Computed values

## rhombohedral perovskite LaAlO₃, Agᵢ center
DFT-r2SCAN results
Bader charge of the Ag atom in charge state +3: 1.04 e
Bader charge of the Ag atom in charge state +2: 0.82 e
Bader charge of the Ag atom in charge state +1: 0.56 e